Calculated properties

compound  space group  case  theory  remark  result
Ba2ScAsO6  Fm-3m  -  evGW0@r2SCAN  -  computed band gap E_g 5.52 eV
NiSnF6  R-3  at 10 gigapascals  HSE06  without LO-TO splitting  top zone-centre optical mode 649 1/cm
Mg4NiGa  I422  -  HSE06  -  single-crystal elastic constant C33 116.8 GPa; single-crystal elastic constant C44 35.45 GPa; polycrystalline Poisson's ratio ν (Hill average) 0.353
Fr2CsH3  I4/mmm  -  r2SCAN+D3(BJ)-ATM  -  directional harmonic mean hole mass ⟨1/m_h*⟩⁻¹ 0.642 m_0